Simulation summary

A neutral Sn vacancy (10-fold site) in Ni3Sn4 (R-3m) (28-atom cell) was studied in HSE06, where its density of states within about 0.4 eV of the Fermi level equals 0.339 states/eV per atom. TaHfSc2C4 (#10) was studied in OFR2, where its density of states within about 0.4 eV of the Fermi level equals 0.327 states/eV per atom. Within r2SCAN, In7MgAu4 (#38) (middle impurity pair) is found to have a density of states within about 0.4 eV of the Fermi level of 0.311 states/eV per atom and an interaction energy of the pair (negative for attraction) of 0.001 eV. Within PBEsol, Ti3NbSi3Ge (#6) is found to have a density of states within about 0.4 eV of the Fermi level of 0.596 states/eV per atom. Within HISS, the point defect Ge_Mn^0 (next to 3 Al, 2 Ge and 7 Mn) in AlMn4Ge (#26) (supercell size: 24 atoms) is found to have a density of states within about 0.4 eV of the Fermi level of 0.332 states/eV per atom, a spin polarisation near the Fermi level of -27.93 %, a net spin moment of the cell of 56.86 μB and a largest spin moment on one atom of 4.106 μB. The point defect Pt_Mo^0 (site 3 of 5) in ordered W0.5Mo2.5Ir2Pt (#25) (supercell size: 48 atoms) was studied in r2SCAN+SOC, where its density of states within about 0.4 eV of the Fermi level equals 0.592 states/eV per atom. Within PBEsol, the point defect V_O^0 (next to 2 O, 1 Ru and 2 W) in WRuO5 (#51) (supercell size: 28 atoms) is found to have a density of states within about 0.4 eV of the Fermi level of 0.279 states/eV per atom. CuAu3La2 (#25) was studied in r2SCAN+SOC, where its density of states within about 0.4 eV of the Fermi level equals 0.658 states/eV per atom. Within PBEsol, Ru2FeSc3Si3 (#38) is found to have a density of states within about 0.4 eV of the Fermi level of 0.421 states/eV per atom, a spin polarisation near the Fermi level of -2.80 %, a largest spin moment on one atom of 0.526 μB and an energy of mixing from ScRuSi and ScFeSi in the P-62m structure of -0.028 meV/atom. The point defect Fe_Ge^0 (6-fold site) in Fe2CuGe2 (#51) (supercell size: 30 atoms) was studied in r2SCAN, where its density of states within about 0.4 eV of the Fermi level equals 0.502 states/eV per atom, its spin polarisation near the Fermi level equals -32.29 %, its net spin moment of the cell equals 31.36 μB and its largest spin moment on one atom equals 3.213 μB. Within SCAN+rVV10, a neutral P vacancy (9-fold site) in MnPdP (P31m) (27-atom cell) is found to have a density of states within about 0.4 eV of the Fermi level of 0.520 states/eV per atom, a spin polarisation near the Fermi level of -11.10 %, a net spin moment of the cell of 28.86 μB and a largest spin moment on one atom of 3.405 μB. The point defect Br_B in Nb3B2 (#127) (substitution level 1/12) was studied in r2SCAN, where its density of states within about 0.4 eV of the Fermi level equals 0.305 states/eV per atom. Within r2SCAN, Pt2Pd7 (P-62m) is found to have a density of states within about 0.4 eV of the Fermi level of 1.681 states/eV per atom. Within SOGGA, Co6AlGe (P4/mmm) is found to have a density of states within about 0.4 eV of the Fermi level of 1.221 states/eV per atom, a spin polarisation near the Fermi level of -64.47 % and a largest spin moment on one atom of 1.614 μB. ordered In3Se1.5S2.5 (#160) was studied in r2SCAN, where its density of states within about 0.4 eV of the Fermi level equals 0.323 states/eV per atom. The point defect Pb_In in InPd6Mn (#123) (substitution level 1/4) was studied in PBEsol, where its density of states within about 0.4 eV of the Fermi level equals 0.812 states/eV per atom, its spin polarisation near the Fermi level equals 9.51 %, its net spin moment of the cell equals 16.77 μB and its largest spin moment on one atom equals 3.830 μB. Within optB86b-vdW, InCu3O6 (#12) is found to have a density of states within about 0.4 eV of the Fermi level of 0.633 states/eV per atom, a spin polarisation near the Fermi level of 0.74 % and a largest spin moment on one atom of 0.246 μB. Within SOGGA, the point defect V_Pt^0 (site 5 of 5) in PdPt14Ru (#123) (supercell size: 32 atoms) is found to have a density of states within about 0.4 eV of the Fermi level of 1.452 states/eV per atom. Within r2SCAN, the point defect V_Fe^0 in Al4Ga4Fe4Sc (#139) (supercell size: 26 atoms) is found to have a density of states within about 0.4 eV of the Fermi level of 0.462 states/eV per atom, a spin polarisation near the Fermi level of -29.14 %, a net spin moment of the cell of 13.49 μB and a largest spin moment on one atom of 2.288 μB. ordered LuAl0.5Ga0.5C (#6) was studied in SG4, where its density of states within about 0.4 eV of the Fermi level equals 0.126 states/eV per atom and its energy of mixing from LuAlC and LuGaC in the Cmcm structure equals -4.581 meV/atom. The point defect Cu_Zn in ZnYGe (#194) (substitution level 1/12) was studied in PBEsol, where its density of states within about 0.4 eV of the Fermi level equals 0.265 states/eV per atom. Within r2SCAN+SOC, a vanadium-on-Ti substitution (next to 8 Al and 4 Ti) in Al2InTi3 (#123) (substitution level 1/12) is found to have a density of states within about 0.4 eV of the Fermi level of 0.749 states/eV per atom. A neutral H interstitial in ZrSnS2Te2 (P-3m1) (24-atom cell) was studied in r2SCAN+D3(BJ), where its density of states within about 0.4 eV of the Fermi level equals 0.445 states/eV per atom. The point defect V_Ta^0 (next to 2 Ti) in Pt2Ta5Ti (#115) (supercell size: 32 atoms) was studied in HSE06, where its density of states within about 0.4 eV of the Fermi level equals 0.514 states/eV per atom.